| Formula | Case | Functional | Remark | Number of free electrons per dopant atom |
|---|---|---|---|---|
| InGaZnO$_{4}$ (R3m) containing 1.4×10²¹ cm⁻³ of Ce_In defects (11.1% of In sites) | crystalline, Ga and Zn in distinct layers, ordered neutral dopants, lattice constants fixed at pristine r2SCAN values, SOC neglected | LAK on r²SCAN geometries | not checked against measurements; one dopant per cell can't show mixed charge states; dopant states pin the Fermi level, so the carrier count is an estimate | 0.31 |
| F-43m ZnSe host with aluminum incorporated at 1.56% of the zinc lattice positions (3.4×10²⁰ cm⁻³) | neutral dopants in a periodic supercell, undoped r2SCAN lattice parameters, without SOC | LAK on r²SCAN geometries | not checked against measurements | 1 |
| heavily carbon-doped InN (P63mc, 6.25% of the indium replaced, 2.0×10²¹ dopant atoms/cm³) | periodic neutral dopants, r2SCAN lattice of the undoped material, dopant site symmetry m, SOC not included | TASK on r²SCAN geometries | not checked against measurements; the host is distorted throughout the cell; one dopant per cell can't show mixed charge states | 1 |